First-principles data

Hf2AlGa5 [Cmmm] by r2SCAN => Al–neighbour distance averaged over the 12 closest atoms 2.878 Å
AlCo8Ir4TaTi2 [Fmm2, No. 42] by PBEsol => Al–neighbour distance averaged over the 12 closest atoms 2.545 Å